DFT results

Within r2SCAN+rVV10, Mg3Zn11O14 (P3) is found to have a formation energy from the elements of -1.93 eV per atom.
Within r2SCAN, MoGeSi (Cmcm) is found to have a formation energy from the elements of -0.26 eV per atom.
Zn4Te3Se (P-43m) was studied in r2SCAN+rVV10, where its formation energy from the elements equals -0.59 eV per atom.
Ni2IrPt (P4/mmm) was studied in r2SCAN, where its formation energy from the elements equals -0.04 eV per atom.
Within r2SCAN+rVV10, CsLi2TlTiO4 (Ima2) is found to have a formation energy from the elements of -2.24 eV per atom.
Li5Zn2N3 (R-3m) was studied in r2SCAN, where its formation energy from the elements equals -0.43 eV per atom.
Within HSE06, Ag15Ge2P15N32 (P1) is found to have a formation energy from the elements of -0.06 eV per atom.
Within r2SCAN, La2TeO6 (lanthanum orthotellurate) (P2_1) is found to have a formation energy from the elements of -2.73 eV per atom.
Within r2SCAN, IrSiTe (Pbca) is found to have a formation energy from the elements of -0.55 eV per atom.
Within r2SCAN, Rb3W2O8 (C2/c) is found to have a formation energy from the elements of -2.19 eV per atom.
GaGe2Si15Te2 (Cmc2_1) was studied in r2SCAN+D4, where its formation energy from the elements equals -0.02 eV per atom.
Cu2AuTaTe4 (P-42m) was studied in r2SCAN+rVV10, where its formation energy from the elements equals -0.27 eV per atom.
PbYIn9Hf(BO3)12 (P3) was studied in r2SCAN, where its formation energy from the elements equals -2.44 eV per atom.
ScTiCo2Si2 (Pmn21) was studied in r2SCAN, where its formation energy from the elements equals -0.75 eV per atom.
Rb3BiSe3 (P2_13) was studied in r2SCAN+rVV10, where its formation energy from the elements equals -1.12 eV per atom.
ScZnAsS (R3m) was studied in HSE06+D3, where its formation energy from the elements equals -1.25 eV per atom.
Within r2SCAN, NiGe2 (Pnnm) is found to have a formation energy from the elements of -0.07 eV per atom.
Within HSEsol, Cu12Hg5InSn5BTe24 (P1) is found to have a formation energy from the elements of -0.23 eV per atom.
Within r2SCAN+rVV10, (CPSF6)(C2PF6)(C2SF6)14 (P1) is found to have a formation energy from the elements of -1.19 eV per atom.
wurtzite beryllium telluride was studied in HSE06+D3, where its formation energy from the elements equals -0.44 eV per atom.
Within r2SCAN, NaBa4Y3H6O6 (P2_1/c) is found to have a formation energy from the elements of -2.10 eV per atom.
Within r2SCAN, RbMnZnAs2 (Cccm) is found to have a formation energy from the elements of -0.53 eV per atom.
Li2MgHfO4 (P2/c) was studied in r2SCAN, where its formation energy from the elements equals -2.96 eV per atom.
Cs3YRu4Si2P2 (Cmcm) was studied in r2SCAN+rVV10, where its formation energy from the elements equals -0.74 eV per atom.
Within r2SCAN, calcite-type aluminum orthoborate (R-3c) is found to have a formation energy from the elements of -2.96 eV per atom.
YHfTe4 (P2/m) was studied in r2SCAN+rVV10, where its formation energy from the elements equals -1.10 eV per atom.
CsSnP3 (R-3m) was studied in vdW-DF-cx, where its formation energy from the elements equals -0.30 eV per atom.
CaTh2Ge2 (P4/mbm) was studied in r2SCAN, where its formation energy from the elements equals -0.73 eV per atom.
HgSi2O4 (P-3m1) was studied in HSE06, where its formation energy from the elements equals -2.48 eV per atom.
Ag3Sn5P6 (I-43m) was studied in r2SCANh, where its formation energy from the elements equals -0.04 eV per atom.
B3AsO6 (P213) was studied in r2SCAN+rVV10, where its formation energy from the elements equals -2.17 eV per atom.
Within r2SCAN+rVV10, W4Te7Se (P6_3mc) is found to have a formation energy from the elements of -0.14 eV per atom.